Computed values

Compound & Space group & Case & Functional & Result \\
\hline
CsCuHfTe3 & Cmcm, #63 & (011) surface plane & r²SCAN & surface energy 0.26 J/m^2 \\
LiBaAgTe2 & I-4m2, #119 & - & r²SCAN+rVV10 & E_f -1.21 eV/atom \\
Ba7NiBi2 & Cmc21 & - & r²SCAN+rVV10 & net spin moment 0.00 μ_B/atom \\
La2IrO6 & P212121 & - & r²SCAN & highest magnetic moment on any atom 1.10 μB; net magnetization 0.00 T; energy gain of the FM state over the most stable alternative spin configuration -23 meV per magnetic atom \\